Simulation summary

## a free-standing (001) film of 6 cation layers cut from polar orthorhombic (Pca21) HfO2, polar axis c, with 1 HCl taken up on each face per 26 Å² cell, faces named by its polarization as cut
r2SCAN+rVV10 results
remark: not checked against measurements; the film left that phase as it relaxed, and what it became depends on the search
mean bond length of Cl bound to 1 cation (at the polarization's negative face): 2.44 Å
mean Bader charge of Cl bound to 1 cation (at the polarization's negative face): -0.69 e
avg. O bond length (O CN = 2, negative polar face): 1.97 Å
mean atoms-in-molecules (AIM) charge per O atom bonded to 2 cations at the negative (P−) polar face: -1.25 e
avg. O bond length (O CN = 3, negative polar face): 2.05 Å
mean atoms-in-molecules (AIM) charge per O atom bonded to 3 cations at the negative (P−) polar face: -1.28 e

## free-standing (010) slab of monoclinic (P21/c) Hf0.5Zr0.5O2 with 6 cation layers, Hf and Zr in alternate planes, with 2 HCl taken up on each face per 27 Å² cell
r2SCAN+rVV10 results
remark: not checked against measurements
mean Cl–cation distance for Cl atoms bonded to 1 cation at the surface: 2.48 Å
average Bader charge q(Cl) at surface sites with 1 nearest-neighbour cation: -0.66 e
average surface M–Cl_2c bond length: 2.60 Å
average q_Bader of surface Cl bound to 2 cations: -0.66 e
average surface M–O_3c bond length: 2.10 Å
average q_Bader of surface O bound to 3 cations: -1.30 e

## a free-standing (100) film of 8 cation layers cut from tetragonal (P42/nmc) ZrO2, indexed on a 3.6 × 3.6 × 5.2 Å cell, with 1 HCl taken up on each face per 37 Å² cell
r2SCAN+rVV10 results
remark: not checked against measurements
mean Cl–cation distance for Cl atoms bonded to 1 cation at the surface: 2.43 Å
average Bader charge q(Cl) at surface sites with 1 nearest-neighbour cation: -0.69 e
average surface M–O_3c bond length: 2.11 Å
average q_Bader of surface O bound to 3 cations: -1.30 e
average M–OH bond length for surface OH coordinated to 2 cations: 2.22 Å
mean net Bader charge of OH bridging 2 cations at the surface: -0.71 e

## freestanding anatase-phase (I41/amd) TiO2 nanosheet with (101) faces and 4 cation layers, 2×1 cell, with 2 HCl taken up on each face per 39 Å² cell
r2SCAN+rVV10 results
remark: not checked against measurements
mean Cl–cation distance for Cl atoms bonded to 1 cation at the surface: 2.27 Å
average Bader charge q(Cl) at surface sites with 1 nearest-neighbour cation: -0.57 e
average surface M–O_3c bond length: 1.95 Å
average q_Bader of surface O bound to 3 cations: -1.17 e
average M–OH bond length for surface OH coordinated to 2 cations: 1.99 Å
mean net Bader charge of OH bridging 2 cations at the surface: -0.59 e